DFT results

| Crystal | System | Theory | Remark | Activation barrier (from the adsorbed state) [eV] |
|---|---|---|---|---|
| α-cristobalite SiO2(101) with 4.9 single silanols per nm² | reaction O-InEt2* + O3 → O-InEt(OOOEt)* (oxidant's insertion; following O-H* + InEt3 → O-InEt2* + C2H6; the grafted In is bonded to one O and one OH of the surface), 1.63 nm² cell | ωB97M-V//r²SCAN+rVV10 | not checked against measurements; an electron probably moves on adsorption; its electronic state is in doubt; one determinant describes ozone poorly; the surface has already gained unpaired spins | 0.27 |